compound  symmetry  case  method  remark  result  observed
zinc-blende InP  F-43m  C on P's site next to C on P's site, in its lowest form at each charge  DD-r²SCAN  the pair may not be bound  relaxation volume ΔV_rel of the -2 charge state, Fermi energy at the valence band edge -42.6 Å3; V_rel (q = -2, E_F = CBM) -70.7 Å3; lower bound over defect orientations of the formation energy change per unit tensile biaxial strain in the (001) plane, charge -2, Fermi level at VBM 167 meV/%; largest (most positive) strain derivative of the formation energy among defect orientations, (001) biaxial tension, charge state -2, Fermi level at the valence band maximum 183 meV/%; strain derivative of the defect formation energy for uniaxial stress along [110] (tensile strain positive), charge state -2, E_F at the VBM, minimum over defect orientations 82 meV/%; upper limit over orientations of the formation energy vs. tensile strain slope, uniaxial stress along [110], charge -2, Fermi energy at the valence band edge 99 meV/%  -
amorphous In-Ga oxide (In:Ga = 1:2)  -  O atom (neighbours In at 1.99 Å (which has 4 O), In at 2.02 Å (5 O), Ga at 2.05 Å (5 O); 2.85 Å from the defect) at an O vacancy (charge +2; the missing O was bonded to 1 In and 2 Ga; nearest metals Ga at 2.4 Å, In at 2.5 Å, Ga at 2.5 Å, In at 3.1 Å and Ga at 3.6 Å), 1 eV broadening, energy scale calibrated to ZnO's measured peak  r²SCAN with a full core hole  such values missed their lab check; a learned potential made the glass; includes a lasting rearrangement of the glass  photon energy at which the O K-edge absorption cross section first reaches 0.25 Mb 530.62 eV; E_centroid (O K-edge XAS, 528–548 eV) 538.77 eV; O K-edge XANES peak energy (peak 1 of 5) 533.4 eV; O K-edge absorption peak energy (2nd of 5 peaks) 536.3 eV; energy of the 3rd of 5 absorption maxima at the oxygen K edge 538.4 eV; photon energy of the 4th of 5 absorption maxima at the oxygen K edge 540.3 eV  -
BF3 adsorbed on bare Pd(111)  -  coverage 0.95 per nm², intact  vdW-DF2  the same calculation in r2SCAN+rVV10 missed its lab check  E_ads (negative for stable adsorption) -0.22 eV  -
hydroxylated rutile SnO2(110), with 4.7 terminal OH and 4.7 bridging OH per nm²  -  C atom (in C2H6Al; bonded to 3 H and Al; one of 2 alike) of the adsorbed product of the step O-H* + AlMe3 → O-AlMe2* + CH4, coverage 0.78 per nm²  r²SCAN+rVV10  the product may have lower forms  minimum bond distance r_min(C–H) 1.09 angstrom; largest bond length d(C–H) 1.10 angstrom; bond distance R(C–Al) 1.96 angstrom; Δz above the uppermost heavy atom of the adsorbate-free surface 1.9 angstrom  -
monoclinic HfO2(-111), OH-terminated with 2.3 terminal and 2.3 bridging groups per nm², where F substitutes for OH at 3.1 per nm²  -  recoil ejection of F from the surface, F atom 1.11 Å below the topmost atom, with 2 F-Hf bonds to the surface, recoil along the outward surface normal, 1.31 nm² cell, 0 K  r²SCAN molecular dynamics  not checked against measurements; the fragment may still share charge with the slab where its flight was stopped; from the kinematics of one elastic head-on hit from behind, so not a sputtering threshold  minimum incident He ion energy to reach the recoil threshold 14.4 eV; minimum incident Ne ion energy to reach the recoil threshold 8.28 eV; minimum incident Ar ion energy to reach the recoil threshold 9.46 eV; minimum incident Kr ion energy to reach the recoil threshold 13.7 eV; minimum incident Xe ion energy to reach the recoil threshold 18.7 eV; threshold electron energy for knock-on ejection 67.2 keV  -
alpha-quartz SiO2  P3221  vacancy of Si next to interstitial H, in its lowest form at each charge  DFT (r2SCAN)  depends on the cell's size; not checked against measurements  lowest principal value of the elastic dipole tensor for q = -1, E_F = E_VBM (positive = expansive) -23.2 eV; middle principal elastic dipole moment at charge -1, Fermi level at VBM (sign convention: positive expands the crystal) -6.0 eV; most positive principal value of the elastic dipole tensor for charge state -1, Fermi level pinned at the VBM (positive for an expansive defect) 4.7 eV  -
AlF3  -  recoiling F atom, α-AlF3 structure, bonded to 2 Al, 176-atom cell at 0 K, kicked about 3° off [0001], 54° from pointing at a bonded neighbour, on a line that passes 0.8 Å from the F atom 4.1 Å ahead, one trajectory after a recoil of 15.7 eV  PBEsol on r²SCAN geometries  not checked against measurements  trajectory's peak potential energy above that of the defect-free crystal 11.12 eV  -
single Zn adatom on uncoated GaN(10-10)  -  prior to any reaction with the substrate  HSE06+D3(BJ)//r²SCAN+rVV10  the same calculation in r2SCAN+rVV10 missed its lab check  adatom binding energy E_b, free-atom reference (positive = bound) 1.10 eV  -
SiO2 on (11-20) 4H-SiC  -  Si atom (bonded to 3 O at 1.61 to 1.65 Å and 1 C at 1.82 Å; 1.3 Å from the defect's centre; 0.4 Å into the amorphous SiO2 from the interface) at a Si vacancy (charge -2; 0.7 Å into the 4H-SiC from the interface) in a stack  HSE06 ΔSCF  atoms' shifts narrowly missed their lab check; one small model of the interface; atoms move off their sites; not converged with the cell's size; the frozen core made Si's shifts 12% too large in test molecules  Si 2p chemical shift relative to the same atom in the absence of the defect -0.15 eV  -
near-interface Si dangling bond (three N neighbours) with an extra S, Si3N4 on polar-face GaN  -  interface 2, GaN (000-1) (N face)/amorphous Si3N4, d = 1.0 Å into the Si3N4  hybrid DFT (HSE06)  one site in one model  net spin magnetic moment in charge state 0 1 Bohr magnetons; nearest-neighbor distance of the S atom, to Si, charge state 0 2.089 angstrom; IAO charge of the S atom, charge state 0 -0.26 e; peak single-atom spin from Hirshfeld population analysis, on S, in the 0 charge state 0.55 Bohr magnetons  -
a-InGaZnO (In:Ga:Zn = 3:1:1)  -  O atom (bonded to 2 In and 2 Ga; to 2 In and 1 Ga without the defect; 3.44 Å from the defect) at interstitial H (charge +1; as a hydroxyl; nearest metals Zn at 2.3 Å, In at 2.6 Å, In at 2.6 Å, In at 2.6 Å and In at 3.0 Å)  DFT (r2SCAN)  not checked against measurements; a learned potential made the glass; the structure isn't a minimum in HSE06; includes a lasting rearrangement of the glass; without the cell's charged background, about 0.2 eV higher per unit of positive charge; with the core hole its sign may differ  initial-state O 1s core-level binding energy shift relative to the O average in the defect-free film 0.22 eV; change in the atom's initial-state O 1s binding energy on introducing the defect -0.31 eV  -
cobalt  P63/mmc  (40-43) surface, miscut from (10-11), no reconstruction, short first interlayer spacing on the terrace, second-lowest-energy step-edge termination (PBEsol), minimum coordination number 6 at Co  DFT (PBEsol)  not checked against measurements  surface energy γ 3.02 J m⁻²  Co (Fm-3m): mean surface energy 1.95 J/m² (solid-vapour, near melting point)
cubic scandia  -  Pd substitutional on Sc, substitutional 8a site bonded to 6 O, mean bond length at the site 2.12 Å, chemical-potential limit that minimises the formation energy, μ_Pd − μ_Pd(elemental) = -0.08 eV, μ_Sc − μ_Sc(elemental) = -8.01 eV  r²SCAN with HSE06 band edges  not checked against measurements  E_f(q = +1, E_F = E_VBM) -1.41 eV; E_f(q = 0, E_F = E_VBM) 1.10 eV; E_f(q = -1, E_F = E_VBM) 3.93 eV; E_f(q = -2, E_F = E_VBM) 8.11 eV; E_f(q = -3, E_F = E_VBM) 12.42 eV; formation energy for E_F in the middle of the band gap 1.08 eV  -
a single Ta adatom on Mo(110) under 3% of biaxial compression  -  -  r²SCAN+rVV10  -  closest Mo separation at the diffusion saddle point (lowest-barrier hop) 2.43 angstrom; z_TS − z_top(clean) for the lowest-barrier hop 1.94 angstrom; Bader charge at the transition state for the most favourable hop 0.30 e; Hirshfeld spin moment (absolute value) of the diffusing adatom at the top of the lowest hopping barrier 0.00 Bohr magnetons  -
bare monoclinic WO3(001)  -  etch step *W + *OH + HBr(g) → *W-Br + H2O(g) (HBr turning OH into H2O; once the site has reacted with 1 HBr), 1.08 nm² cell  RPBE//r²SCAN+rVV10  not checked against measurements; a better way to the gas may need less  energy change on desorption of the gaseous product 0.30 eV  -
bulk InSb (F-43m) in which 6.25% of the indium sites are occupied by tin (impurity density 9.0×10²⁰ cm⁻³)  -  regular array of uncharged dopant atoms, r2SCAN+rVV10-optimized cell of the undoped host, spin-orbit effects omitted  DFT (r2SCAN)  not checked against measurements  valence-band shift ΔE_v relative to the undoped crystal, aligned at the host cores -0.066 eV; unfolded spectral weight of the valence band maximum 99 %; Sn character of the VBM 1.0 %; change in CBM energy due to doping, with the host atom cores as reference -0.170 eV; remaining spectral weight at the bottom of the conduction band 95 %; projection of the CBM state onto Sn 4.2 %  -
Hf0.5Zr0.5O2 in the polar orthorhombic (Pca2₁) phase with anion-site C (1.56%) and compensating vacancies on 1.56% of the O sites  -  fully relaxed, one Hf16Zr16CO62 SQS, uniform shift-across (SA) switching path through Pbcm, O passing through the cation planes  HSE06 on r²SCAN+rVV10 geometries  -  calculated energy gap (at the transition state) 2.68 eV  -
inward fluorine diffusion at PtSi(011) (Si-terminated)  -  with b < a < c, F loading of 1.3 atoms/nm², from the most stable site in the first 2.37 Å beneath the surface to the most stable site 2.37–4.73 Å beneath it  BEEF-vdW + harmonic transition-state theory on rescaled rev-vdW-DF2 geometries and vibrations  not checked against measurements  log₁₀[k(200 °C)/s⁻¹] -6.7; log₁₀[k(300 °C)/s⁻¹] -3.3; log₁₀[k(400 °C)/s⁻¹] -0.9  -
the reactant complex of the gas-phase ligand exchange Nb(CH3)2Cl3 + Al(CH3)3 → Nb(CH3)3Cl2 + Al(CH3)2Cl  -  singlet  ωB97X-D3(BJ)  -  Al-Cl internuclear distance for the bond formed in going from reactants to products 2.60 angstrom; Mayer bond order of the new Al–Cl bond made by the reaction 0.26  -
reaction MoO2Br2* + SiCl3* → MoO2Br* + SiBrCl3* on tetragonal MoSi2(110) with a mixed Mo/Si termination  -  -  r²SCAN+rVV10//rev-vdW-DF2  this method puts whole depositions too far uphill  reaction energy at infinite separation of the adsorbed species 0.62 eV  -
hydrogen-passivated germanium (110) surface outside the reaction site  -  reaction CH3* + H* → CH4(g) (recombinative desorption) at two top atoms that face each other across a trough (Ge-CH3 and Sn-H), slab model with a 1.36 nm² lateral cell  transition-state theory on RPBE//r²SCAN+rVV10  r2SCAN+rVV10 missed its lab check on barriers  common logarithm of the rate constant in s⁻¹ for going from the path's initial state over the barrier at 300 °C -3.0; common logarithm of the rate constant in s⁻¹ for going from the path's initial state over the barrier at 400 °C -0.7; common logarithm of the rate constant in s⁻¹ for going from the path's initial state over the barrier at 500 °C 1.1  -
In-Zn-O in the amorphous phase (In:Zn at. ratio 1:5)  -  O atom (bonded to 1 In and 3 Zn; 2.72 Å from the defect) at interstitial H (charge -1; as H on metal; nearest metals Zn at 1.6 Å, In at 1.9 Å, Zn at 2.2 Å, Zn at 3.1 Å and In at 3.2 Å)  DFT (r2SCAN)  such values missed their lab check; a learned potential made the glass; usually not the lowest form at this charge; includes a lasting rearrangement of the glass  ¹⁷O NMR quadrupolar coupling parameter C_Q 1.67 MHz; asymmetry parameter η of the electric field gradient tensor 0.89  -
reaction Rh(cod)Cp(g) + 23/2 O3(g) → Rh(s) + 13 CO2(g) + 17/2 H2O(g)  -  cod: 1,5-cyclooctadiene  rev-vdW-DF2  this method missed its lab check, putting depositions too far uphill  reaction energy without zero-point or thermal corrections -86.91 eV; reaction free energy ΔG(T = 200 °C, p_i = 1 bar for each gas) -92.64 eV; reaction free energy ΔG(T = 300 °C, p_i = 1 bar for each gas) -93.93 eV; reaction free energy ΔG(T = 400 °C, p_i = 1 bar for each gas) -95.21 eV  -
AlP (F-43m) with Sn on 1.56% of the Al sites (3.8×10²⁰ cm⁻³)  -  periodic array of neutral dopants, at the undoped r2SCAN lattice, no spin-orbit coupling  TASK on r²SCAN geometries  not checked against measurements  valence-band shift ΔE_v relative to the undoped crystal, aligned at the host cores -0.019 eV; unfolded spectral weight of the valence band maximum 99 %; Sn character of the VBM 0.3 %; change in CBM energy due to doping, with the host atom cores as reference -0.049 eV; remaining spectral weight at the bottom of the conduction band 99 %; projection of the CBM state onto Sn 3.1 %  -